When Zr7Zn2Te2 in C2/m is calculated with r2SCAN, the formation energy from the elements is -0.51 eV/atom.

We ran HSE06 on TlBaO2Br in Cmcm and found that its formation energy from the elements is -1.54 eV/atom.

When LuZr2Ga3 in Cmcm is calculated with r2SCAN, the formation energy from the elements is -0.69 eV/atom.

When HfMn in Pm-3m (no spin) is calculated with r2SCAN, the formation energy from the elements is 0.10 eV/atom.

We ran r2SCAN+D4 on claudetite II (As2O3) and found that its formation energy from the elements is -1.26 eV/atom. In experiments on it, the formation enthalpy is -313 kcal/mol for As4O6 (monoclinic, 298 K).

When BaPdPb3 in I4mm is calculated with r2SCAN, the formation energy from the elements is -0.56 eV/atom.

When Na4Fe7O12 in C2 is calculated with r2SCAN, the formation energy from the elements is -1.66 eV/atom.

When LiRhF4 in C2/m is calculated with r2SCAN+rVV10, the formation energy from the elements is -2.28 eV/atom.

We ran r2SCAN on Y2AsO2 in P-3m1 and found that its formation energy from the elements is -2.96 eV/atom.

When MnVO3 in Cmcm is calculated with r2SCAN+U, the formation energy from the elements is -2.33 eV/atom.

When rock-salt KF is calculated with r2SCAN, the formation energy from the elements is -2.93 eV/atom. Measurements on KF (Fm-3m) find a formation enthalpy of -562.4 kJ/mol (298 K).

We ran HSE06 on KNiAuF6 in I-4m2 and found that its formation energy from the elements is -1.89 eV/atom.